Computed values

With rVV10, we obtain for monoclinic SnPdTe4 (space group #12) an E_form of -0.2 eV/atom.